| crystal | space group | case | theory | remark | result |
|---|---|---|---|---|---|
| Al4 Pd1 Si1 | I4₁/amd, no. 141 | - | r2SCAN | - | DOS within ~0.4 eV of EF 0.246 states/eV per atom |
| zircon-type ScVO4 | I41/amd | La substituting for V, 12.5% La | r²SCAN+D3(BJ) | - | M_tot per cell 0.000 μ_B; maximum local spin moment 0.000 μ_B |
| CaLaPdCu | Amm2 | Ba substituting for La, 1 in 6 | HSE06 | - | DOS within ~0.4 eV of EF 0.546 states/eV per atom |
| Sr3CaS4 | Cmmm | - | HSE06 | - | atomic volume 26.5 Å³/atom |
| (010) Au4 In1 Sn2 surface | Pbam, no. 55 | film 5.2 angstroms in thickness | r²SCAN+SOC | doubtful | DOS within ~0.2 eV of EF 0.364 states/eV per atom |
| In2 Pd3 Sb1 | Cmcm, no. 63 | - | r2SCAN | - | E_f -0.51 eV per atom |
| silver aluminate | P6₃/mmc, no. 194 | Pt_Al defect, 12.5% Pt substitution | PBEsol | doubtful | M_tot per cell 0.184 μ_B; maximum local spin moment 0.081 μ_B |
| (100) Ti8 Zn1 surface | I4/mmm, no. 139 | film 8.6 angstroms in thickness | PBEsol | - | work function Φ 3.50 eV |
| (100) Fe1 Ir1 La1 Si2 surface | I4̄m2, no. 119 | film 6.1 angstroms in thickness | r2SCAN | - | average nearest-neighbor distance 2.491 Å; height difference between the highest and lowest nuclei in the film 4.401 Å; closest atom–atom distance 2.317 Å |
| Ga3NAsSb | Imm2 | (100) surface, 5.6 Å film | HISS | doubtful: it includes the strain energy of another functional's geometry | surface energy σ 0.58 J/m² |
| Rb3 S2 Se2 Ta1 | Fmm2, no. 42 | - | AM05 | - | mh* (harmonic average over directions) 1.420 m_0 |
| Fe3 Si1 Y2 | P6₃/mmc, no. 194 | - | r2SCAN | doubtful | atomic volume 16.9 Å³/atom |